First-principles data

DyFeAs₃ (dysprosium iron arsenide) (space group C2/m)
functional: DFT-PBE
volume: 19 Å³/atom

Mg₂TiSiO₆ (space group R3), uniaxial ε_[1-100] = -3%, ε⊥ = 0
functional: PET-MAD-S 1.6 (machine-learned potential)
energy relative to the unstrained cell: 10.85 meV/atom
uniaxial stress, positive in tension: -12.57 GPa

InGa₅N₆ (indium gallium nitride) (space group Cm)
functional: HSE06@PBE
calculated smallest direct gap: 2.213 eV

ZrTi₃O₈ (zirconium titanium oxide) (space group Pm), under uniaxial strain of -1% in the [100] direction
functional: PET-OMat-S (machine-learned potential)
volume: 18 Å³/atom

HfVN₂ (hafnium vanadium nitride) (space group P4/mmm)
functional: DFT-PBE
remark: not the ground state
volume: 11 Å³/atom

La4Fe3O10 (space group I4/mmm)
functional: MACE-MPA-0 (machine-learned potential)
volume: 13 Å³/atom

HfTiTaN₃ (hafnium titanium tantalum nitride) (space group P3m1)
functional: SevenNet-l3i5 (machine-learned potential)
formation energy: -1.5 eV/atom

HfZrCu2Si4 (space group P4mm), -2% biaxial strain in the (001) plane
functional: DFT-PBE
density of states within about 0.2 eV of the Fermi level: 0.369 states/eV per atom
energy relative to the unstrained cell: 9.862 meV/atom
mean in-plane stress, positive in tension: -5.163 GPa